DFT-LDA run on ordered NiBr1.25Cl0.75 (P1, #1) (remark: doubtful: it includes the strain energy of another functional's geometry) finished: ΔE_mix vs. P21/c NiCl2 and P21/c NiBr2 = 2.225 meV/atom
r2SCAN meta-GGA run on ordered NiBr0.5Cl1.5 (P1, #1) (remark: doubtful: it includes the strain energy of another functional's geometry) finished: ΔE_mix vs. P21/c NiCl2 and P21/c NiBr2 = 2.335 meV/atom
HSE06 hybrid DFT run on ordered NiBr1.5Cl0.5 (P1, #1) (remark: doubtful: it includes the strain energy of another functional's geometry) finished: ΔE_mix vs. P21/c NiCl2 and P21/c NiBr2 = 2.282 meV/atom